| formula | system | theory | transition-state interatomic distance of the Sb–Ge bond made in the reaction [Å] | transition-state interatomic distance of the H–Ge bond made in the reaction [Å] | TS bond length of the Sb–H bond that is cleaved [Å] | lower bound on the imaginary vibrational wavenumber of the transition state [cm⁻¹] |
|---|---|---|---|---|---|---|
| clean Si(001)-2×1 | reaction SbH3(g) → SbH2* + H* (dissociative adsorption) at the two atoms of one dimer (bare Ge and bare Ge), 2.36 nm² cell | r2SCAN+rVV10 | 2.66 | 2.10 | 1.85 | 769 |